DFT results

compound  system  functional  remark  lower bound on the uptake rate on W(110) relative to that on Si3N4 at 400 °C, as log10  lower bound on the uptake rate on W(110) relative to that on Si3N4 at 550 °C, as log10  log10(uptake rate on W(110) / uptake rate on Si3N4) at 400 °C, upper limit  log10(uptake rate on W(110) / uptake rate on Si3N4) at 550 °C, upper limit
clean W(110) vs. a-Si3N4, σ(NH2) = 4.3 nm⁻², σ(NH) = 4.3 nm⁻²  initial uptake of MoCl5 after the inhibitor acetylacetone (enol) (100 Pa; a full layer wherever it stays), p_precursor = 10 Pa  transition-state theory on r2SCAN+rVV10 (no better than guessing on published processes)  this method missed its lab check on sticking probabilities; first steps on ideal surfaces, not a film's selectivity; one patch of a glass that a learned potential made; the limits are for a further step that takes 1 s or no time; the slab has a lower form; this approach missed its lab check on selectivity; uptake on Si3N4 may be too high; uptake on W(110) is rough  -3.7  15.9  0.1  35.8